Within RPBE//r2SCAN+rVV10, the reaction Si2Cl6(g) → Si2Cl5* + Cl* (dissociative adsorption) at neighbouring atoms of two dimers in one row (bare Si and bare Si) on H-terminated Si(001)-(2×1) except at the reaction site (2.36 nm² cell) (remark: not checked against measurements) is found to have an adsorption energy before reaction (negative if bound) of 0.57 eV and a reaction energy ΔE, separated reactants → product of -1.55 eV.
The etch step (*O)SiF3 + Cl2(g) → *OCl + SiClF3(g) (Cl2 breaking the last Si-O back bond; once the site has reacted with 3 HF) on bare α-quartz SiO2(0001), closed by siloxane bridges (1.44 nm² cell) was studied in r2SCAN+rVV10 (remark: this method missed its lab check on barriers; a lower path may exist), where its barrier height ΔE‡ above the adsorbed pre-reaction complex equals 2.74 eV, its transition-state energy relative to the separated reactants equals 2.51 eV, its energy barrier for the back reaction from the adsorbed product complex equals 1.41 eV and its effective barrier (largest energy rise from an earlier to a later state along the pathway, including desorption) equals 2.74 eV.
Within r2SCAN-D4/SMD//B3LYP-D4, the wet-etch step in which aqueous HF2⁻ and NH4⁺ together break the Si-O bond of the SiO2 model Si(OSiH3)2(OH)-OH (3 further explicit waters, etchant at 1 mol/L, its parts already together, associative path) (remark: this method missed its lab check; the change with temperature is unreliable) is found to have a log10 of the pseudo-first-order Eyring rate constant per bond in s⁻¹ at 80 °C and 1 mol/L preassociated etchant of 4.2.
Within RPBE, the O_2Ge≡Si• center near the SiO2/Ge(001) interface (1.1 Å into the amorphous SiO2 from interface 2, total charge 0, reaction: Si• + HCl → Si-Cl + H) (remark: one path at one site in one model; the products have a lower arrangement; not checked against measurements) is found to have an Ea,rev of 0.10 eV and a ΔE = E_final − E_initial of 0.22 eV.
Within r²SCAN, diffusion of the interstitial F along the (211) twin boundary in C11b MoSi2 (remark: not checked against measurements; some host atoms leave their sites in the lowest form) is found to have a migration energy along [1-20] of 1.21 eV, a migration energy along [21-5] of 1.21 eV, a migration barrier along the easiest direction, referenced to bulk of 0.74 eV and a migration barrier in the easiest direction minus the bulk's, plus the segregation energy of -2.15 eV.
An O atom (neighbours Ga at 1.85 Å (which has 5 O), In at 2.09 Å (5 O), In at 2.21 Å (6 O)) in amorphous phase of In-Ga-Zn-O with 3:1:1 cation stoichiometry (defect-free, quenched sample 7, 1 eV broadening, energy scale calibrated to ZnO's measured peak) was studied in r2SCAN with a full core hole (remark: such values missed their lab check; a learned potential made the glass), where its X-ray absorption onset E_onset at the O K edge (0.25 Mb criterion) equals 531.37 eV, its O K-edge XAS centroid (528–548 eV) equals 538.67 eV, its energy of the 1st of 3 peaks in the oxygen K-edge X-ray absorption spectrum equals 533.3 eV, its O K-edge absorption peak energy (2nd of 3 peaks) equals 538.3 eV and its O K-edge absorption peak energy (3rd of 3 peaks) equals 546.2 eV.
Within r2SCAN + Landauer transport, the (60-61) TB in TaN (WC structure) (remark: this method missed its lab check on pure metals' clean boundaries; a lower structure may exist; sensitive to the cell, as the crystal has few channels) is found to have a Sharvin-corrected specific resistance of 360 fΩ m², an electron reflection coefficient R (mean) of 92.6 % and a Landauer conductance per unit area of 0.002570 ×10¹⁵ S/m².
A surface Co atom (bonded to 7 Si, and to Cl of the adsorbate; 0.4 Å below the adsorbate-free surface's top heavy atom) beside intact adsorbed MoOCl4 on bare CoSi2(111) slab whose topmost trilayer is Si–Co–Si (coverage 0.91 per nm²) was studied in RPBE ΔSCF on r2SCAN+rVV10 geometries (remark: its lab check passed, but had no case like this; partly dissociated, with a bond stretched by over 18%; at best metastable, as a reacted form is lower), where its binding energy offset of the cobalt 2p3/2 photoemission peak from the substrate's own peak equals -0.28 eV.
Within HSE06, a defect pair of a Mn-for-Ga substitution and a Sn-for-Ga substitution in gallium nitride (charge +1, spin 2, about C1 symmetry, nucleus: N with 2 Ga at 1.94 to 1.95 Å, 1 Sn at 2.02 Å and 1 Mn at 2.06 Å, 2.06 Å from the atom with the most spin) is found to have a principal component of A(¹⁴N) with the smallest absolute value of 4.11 MHz, a nitrogen-14 hyperfine interaction tensor eigenvalue with the middle absolute value of 4.79 MHz, a largest-magnitude principal value of the ¹⁴N hyperfine tensor of 6.82 MHz and a core spin-polarisation contribution to the ¹⁴N Fermi contact term of -0.61 MHz.
The reaction Ge-Se + HCl → Ge-Cl + H-Se of one molecule with one Ge-Se bond in amorphous GeSe2 (lowest found in a search over such bonds) was studied in rev-vdW-DF2 on r2SCAN+rVV10 geometries (remark: barely checked against measurements; a learned potential made the glass; probably about 0.2 eV too low, to judge by coupled cluster on molecules), where its transition state energy ETS (referenced to the free gas and pristine glass) equals 0.14 eV.
Within LAK on r2SCAN geometries, AlN (P63mc) with O on 1.39% of the N sites (6.7×10²⁰ cm⁻³) (periodic array of neutral dopants, at the undoped r2SCAN lattice, no spin-orbit coupling) (remark: the same calculation in HSE06 missed its lab check) is found to have a rigid-band blue shift of the absorption edge of the undoped host at the same electron density of 0.801 eV, an optical mass m_opt of the unperturbed host bands filled to the same electron concentration of 0.456 m0 and an unscreened Drude plasma frequency of the pure host with equivalent rigid-band electron doping of 1.42 eV.
Within r2SCAN with semicore states, an In atom (bonded to 6 O at 2.15 to 2.28 Å) in amorphous In-Zn-O with In:Zn = 1:2 (defect-free, quenched sample 5) (remark: such values missed their lab check, which had only other elements; a learned potential made the glass) is found to have a C_Q(¹¹⁵In) of -52 MHz.
Within r²SCAN, a pair of hydrogen and oxygen interstitials in ruthenium aluminide (space group #221) (CsCl type structure, 108-site supercell, 2.65 Å apart, sharing 1 host neighbour, H beside 2 Ru and 2 Al, O beside 2 Al and 2 Ru) is found to have a relaxation volume change ΔV_rel on pairing of 0.0 Å³, a largest shift in position of any host atom of 0.37 Å, a H Bader charge of -0.55 e, a d_min(H-Ru) of 1.70 Å, an O Bader charge of -1.42 e and a d_min(O-Al) of 1.80 Å.
Within optB88-vdW//rev-vdW-DF2, Si3H8* + F* → SiH3SiH2SiH2* + HF* at the Si-terminated (110) facet of Mo3Si with 14.8 F per nm² already preadsorbed (1.35 nm² cell) (remark: the same calculation in rev-vdW-DF2 missed its lab check on clean surfaces' barriers; the layer has a lower arrangement that the search missed; the barrier may be too high, as the path starts above the reactants' lowest state; the surface itself rearranges; the layer rearranges into a higher form than its reference, and a lower one may exist; may include a further rebuilding of the surface; it binds differently on the clean surface) is found to have a transition-state destabilisation relative to the clean surface, both energies referenced to the gas (positive = less stable) of 2.84 eV.
Within PBE0-D3(BJ)//ωB97X-D3(BJ), the reaction of Pt(CH3)2(CO)2 with N2H4 to form Pt(NH2NH)(CH3)(CO)2 and CH4 in the gas phase (remark: the same calculation in ωB97M-V missed its lab check on activation energies) is found to have a H(TS) − H(separated reactants) at 298 K on the singlet (S = 0) surface of 161.4 kJ/mol.
wet-chemical oxidation of the Si-H bond in SiH2(OH)-H with an aqueous H2O2 solution (3 further explicit waters, etchant at 1 mol/L, an alternative to the lowest path found, multistep oxidation) was studied in PBE0-D3(BJ)/SMD//B3LYP-D4 (remark: this method missed its lab check), where its Δ‡G at 25 °C (greatest increase from the reactants or any preceding local minimum) equals 106.5 kJ/mol.